{"formula": "non-crystalline InGaZnO4 formed by cooling at 3 kelvin per picosecond", "case": "Zn atom (with a share of the trapped electrons; neighbours O at 1.95, 1.99 and 2.04 Å; nearest metal Zn at 2.47 Å; 1.82 Å from the defect) at an O vacancy (charge 0; the missing O was bonded to 1 Ga and 3 Zn; nearest metals Ga at 1.6 Å, Zn at 1.8 Å, Zn at 1.8 Å, Zn at 3.1 Å and Ga at 3.4 Å)", "xc": "r2SCAN", "remark": "not checked against measurements; a learned potential made the glass; with the core hole its sign may differ", "initial-state contribution to the Zn 1s binding energy shift from the average over Zn atoms in the defect-free film [eV]": 0.85, "initial-state contribution to the Zn 1s binding energy shift, referenced to the same atom with no defect present [eV]": 0.67}